Calculated properties

Formula; Symmetry; observed; Theory; E_form [eV atom⁻¹]
K3Au4Zn5; Cm; -; r²SCAN+rVV10; -0.20
ReTc; Pmma; -; r2SCAN; 0.00
K4OBr2; I4/mmm; -; r2SCAN; -1.64
Nb6Cu4Ga3; P2_12_12_1; -; r2SCAN; -0.24
BaSm2NiO5; Immm; -; r²SCAN+U; -3.07
PbF4; I4_1/amd; PbF4 (I4/mmm): formation enthalpy = -222.3 kcal/mol, or -1.928 eV/atom (single crystal, 298 K); r²SCAN+rVV10; -2.11
HgInAlS4; I-4; -; HSE06; -0.77
1T-PdSe2; -; -; LDA; -0.36